Ti6CuAlGa in P-6 | r2SCAN+SOC | average volume per atom 16 Å^3/atom